Computed values

DFT-r2SCAN predicts that CsN3 [P4/mmm] has an average electron effective mass of 0.69 m₀.
rVV10 gives WCrS<sub>4</sub> [P-6m2] a ρ of 5.692 g/cc, an average nearest-neighbor distance ⟨d<sub>NN</sub>⟩ of 2.381 Å, an a-axis length of 3.156 Å, a unit cell dimension c of 12.31 Å and an average W-site bond length (6 nearest neighbors) of 2.429 Å.
DFT-r2SCAN gives an isolated sheet of SnO an a-axis length of 3.777 Å, an average nearest-neighbor distance ⟨d<sub>NN</sub>⟩ of 2.225 Å and a geometric thickness (center to center of the outermost atoms) of 2.354 Å.
DFT-PBEsol gives D022 TiAl<sub>3</sub> an a-axis length of 3.817 Å, a unit cell dimension c of 8.546 Å, a ρ of 3.436 g/cc, an average nearest-neighbor distance ⟨d<sub>NN</sub>⟩ of 2.699 Å and a minimum nearest-neighbour distance for Al of 2.699 Å. Experimentally, TiAl3 (I4/mmm) has a = 3.83, c = 8.57 Å (D022) and a density of 3.4 g/cm³.